PBEsol ΔSCF on r2SCAN+rVV10 geometries predicts that a Si atom (in a molecule with no bond to the surface; bonded to 3 O and C) of intact adsorbed SiPh(OMe)3 on CH3-functionalized a-SiO2 with 4.1 Si-CH3 sites per nm² (coverage 0.69 × 10¹⁴ cm⁻²) (remark: not checked against measurements; one small patch, and a learned potential made the glass) has a core-level Si 2p3/2 binding-energy shift (relative to Si bonded to 3 O and C in gaseous SiPh(OMe)3) of -0.73 eV.
HSE06 ΔSCF on r2SCAN+rVV10 geometries gives a Si atom (in SiH3; bonded to 3 H, and to O of the surface) of reacted Si2H6 (split into SiH3 (on Si) and H4OSi (with OH from the slab, with no bond to the surface)) on Si(100)-(2×1), with one OH and one H on each dimer, and every OH on the same side of the row (coverage 0.85 per nm²) (remark: not checked against measurements; other products may be lower) a BE(Si 2p3/2) − BE(Si 2p3/2, Si bonded to 3 H and Si in Si2H6 gas) of -0.76 eV.